Computed values

## NbWS3Se (space group C2/m), +1.5% biaxial strain in the (100) plane, other dimensions held
PBE+D3(BJ) results
mean NN distance: 2.450 Å
minimum first-shell distance around Se: 2.553 Å
maximum first-shell bond length around selenium: 2.584 Å

## BaSrO2 (space group R-3m, no. 166), shear strain of +2.25% between the [0001] and [11-20] directions
DFT (LDA) results
mean NN distance: 2.587 Å
minimum first-shell distance around O: 2.557 Å
maximum first-shell bond length around oxygen: 2.729 Å

## Ge2SSe3, 2D form, same cell size and shape as Sn2SSe3
DFT-PBEsol results
mean NN distance: 2.552 Å
vertical height h between the lowest and highest atoms: 2.908 Å
⟨dNN⟩ (Ge site, 6-fold coordination): 2.591 Å

## B5N2P3 (space group Imm2, no. 44), ε_biax = +3% in the (010) plane, all other strains zero
DFT-PBE results
mean NN distance: 1.751 Å
minimum first-shell distance around B: 1.604 Å
maximum first-shell bond length around boron: 1.967 Å

## RhBi2 (space group P2_1/c, no. 14), ε_biax = +3% in the (001) plane, all other strains zero
DFT-r2SCAN results
mean NN distance: 2.756 Å
minimum first-shell distance around Rh: 2.725 Å
maximum first-shell bond length around rhodium: 2.856 Å

## In2AsSb (space group P3m1, no. 156), uniaxial ε_[0001] = +3%, ε⊥ = 0
DFT-PBE results
mean NN distance: 2.759 Å
minimum first-shell distance around As: 2.728 Å
maximum first-shell bond length around arsenic: 2.750 Å

## Co3PtNi4Si4 (space group Pm, no. 6), shear strain of +3.6% between the [010] and [100] directions
DFT-PBE results
mean NN distance: 2.306 Å
minimum first-shell distance around Ni: 2.316 Å
maximum first-shell bond length around nickel: 2.815 Å

## Pb2InAsO6 (space group P4/mmm, no. 123), same cell size and shape as Pb2InNbO6
DFT (LDA) results
mean NN distance: 2.116 Å
⟨dNN⟩ (As site, 6-fold coordination): 1.940 Å

## SnGeO4 (space group Cmmm, no. 65), shear strain of +3.6% between the [001] and [010] directions
DFT-PBEsol results
mean NN distance: 1.920 Å
minimum first-shell distance around O: 1.883 Å
maximum first-shell bond length around oxygen: 2.080 Å

## AsSbSTe2, 2D form
DFT (LDA) results
mean NN distance: 2.760 Å
vertical height h between the lowest and highest atoms: 6.838 Å
unit cell dimension a: 3.955 Å
⟨dNN⟩ (As site, 6-fold coordination): 2.856 Å

## Sr2HfSnO6 (space group Fm-3m, no. 225), same cell size and shape as Sr2TiSnO6
DFT-PBE results
mean NN distance: 2.179 Å
⟨dNN⟩ (Hf site, 6-fold coordination): 2.016 Å

## PbSO4, sheet
DFT-PBEsol results
mean NN distance: 1.647 Å
vertical height h between the lowest and highest atoms: 2.566 Å
unit cell dimension a: 8.755 Å
lattice constant b: 10.18 Å
⟨dNN⟩ (Pb site, 3-fold coordination): 2.478 Å

## GaSbSeTe2, 2D form
DFT-PBE results
mean NN distance: 2.835 Å
vertical height h between the lowest and highest atoms: 6.834 Å
unit cell dimension a: 4.123 Å
⟨dNN⟩ (Ga site, 6-fold coordination): 2.894 Å

## Ni2GaBi (space group Pmc2_1, no. 26), uniaxial ε_[001] = +2.4%, ε⊥ = 0
DFT-PBEsol results
mean NN distance: 2.460 Å
minimum first-shell distance around Bi: 2.636 Å
maximum first-shell bond length around bismuth: 2.693 Å

## GeTe (germanium(II) telluride), 2D form
DFT (LDA) results
mean NN distance: 2.697 Å
vertical height h between the lowest and highest atoms: 3.015 Å
unit cell dimension a: 4.137 Å
lattice constant b: 4.238 Å
⟨dNN⟩ (Ge site, 5-fold coordination): 2.926 Å

## rhombohedral elemental antimony, shear strain of +4.5% between the [0001] and [1-100] directions
DFT-PBEsol results
mean NN distance: 2.917 Å
minimum first-shell distance around Sb: 2.917 Å
maximum first-shell bond length around antimony: 3.431 Å

## Na2LiAsO4 (space group P-6m2), on the lattice of Na2LiSbO4
DFT-PBE results
mean NN distance: 2.026 Å
⟨dNN⟩ (As site, 5-fold coordination): 1.943 Å

## Al4B4N4As3P (space group P-6m2, no. 187), ε_biax = +4.5% in the (0001) plane, all other strains zero
PBE+D3(BJ) results
mean NN distance: 1.932 Å
minimum first-shell distance around As: 1.949 Å
maximum first-shell bond length around arsenic: 1.975 Å

## GaAl2PAs2 (space group P3m1, no. 156), ε_biax = -3.6% in the (0001) plane, all other strains zero
DFT-PBEsol results
mean NN distance: 2.353 Å
minimum first-shell distance around P: 2.325 Å
maximum first-shell bond length around phosphorus: 2.337 Å

## NbTaMo2 (space group Fm-3m, no. 225), same cell size and shape as NbWMo2
DFT-PBEsol results
mean NN distance: 2.740 Å
⟨dNN⟩ (Ta site, 8-fold coordination): 2.740 Å

## InGaAl2N4 (space group Cm, no. 8), ε_biax = +1.6% in the (001) plane, all other strains zero
DFT-PBE results
mean NN distance: 1.964 Å
minimum first-shell distance around Al: 1.902 Å
maximum first-shell bond length around aluminum: 2.007 Å

## D0a TaNi3, uniaxial ε_[001] = -3.6%, ε⊥ = 0
DFT-PBEsol results
mean NN distance: 2.443 Å
minimum first-shell distance around Ni: 2.429 Å
maximum first-shell bond length around nickel: 2.580 Å

## Sn6Ge3Si (space group R3m, no. 160), ε_biax = +1.6% in the (0001) plane, all other strains zero
DFT-PBE results
mean NN distance: 2.707 Å
minimum first-shell distance around Sn: 2.637 Å
maximum first-shell bond length around tin: 2.892 Å

## Ca2TiMnO6 (space group Fm-3m, no. 225), same cell size and shape as Sr2TiMnO6
DFT-PBEsol results
mean NN distance: 2.057 Å
⟨dNN⟩ (Ca site, 12-fold coordination): 2.710 Å